Within MACE-MPA-0 (machine-learned potential), a Bi<sub>Si</sub> center in B27 titanium monosilicide (substituted fraction x = 1/16) is found to have a substitution energy of 2.89 eV. Sn substituting for In (site 2 of 3) in In3Ga2P3As2 (space group Cm) (1 in 9) was studied in DFT (PBEsol) (remark: doubtful: it includes the strain energy of another functional's geometry), where its substitution energy equals 0.84 eV. Within DFT (PBEsol), Ge substituting for Sb in Al4PAs2Sb (space group Pm) (1 in 4) is found to have a substitution energy of 0.72 eV. A Sb<sub>W</sub> center in MoWSe<sub>4</sub> (space group P-6m2) (substituted fraction x = 1/4) was studied in r2SCAN+D3(BJ), where its substitution energy equals 4.56 eV. Within DFT (PBEsol), a Cu<sub>Mg</sub> center in Cd<sub>2</sub>MgSe<sub>3</sub> (space group P2<sub>1</sub>) (substituted fraction x = 1/4) is found to have a substitution energy of 2.85 eV. A Zr<sub>Ge</sub> center in a sheet of germanium diselenide (substituted fraction x = 1/12) was studied in DFT (PBE), where its substitution energy equals -3.05 eV. A Br<sub>Se</sub> center (site 2 of 3) in Ga<sub>4</sub>TeSe<sub>3</sub> (space group P3m1) (substituted fraction x = 1/12) was studied in r2SCAN+SOC (remark: doubtful: it includes the strain energy of another functional's geometry), where its substitution energy equals 1.21 eV. Within PET-OMat-S (machine-learned potential), a Bi<sub>Sn</sub> center in SnTaSe<sub>4</sub> (space group P2/m) (substituted fraction x = 1/4) (remark: doubtful: it includes the strain energy of another functional's geometry) is found to have a substitution energy of 0.30 eV.